{"compound": "AlH3(N(CH3)3) adsorbed on Ir(111) precovered with 2.5 Me-amd per nm²", "system": "1.61 nm² cell, Me-amd: N,N'-dimethylacetamidinate", "method": "rev-vdW-DF2", "remark": "it may split as it lands", "closest Al(ads)–Ir(surf) contact [angstrom]": 2.39, "closest H(ads)–Ir(surf) contact [angstrom]": 1.65, "Al-N bond length of the adsorbed species [angstrom]": 2.01, "max. C-N bond length (adsorbate) [angstrom]": 1.49, "max. Al-H bond length (adsorbate) [angstrom]": 1.94}